Computed values

[DFT (PBEsol)] Ag4TiSe4 in I-42m: polarization-averaged long-wavelength refractive index = 3.021
[DFT (PBEsol)] Mg2AsN3 in Cmc2_1: polarization-averaged long-wavelength refractive index = 2.189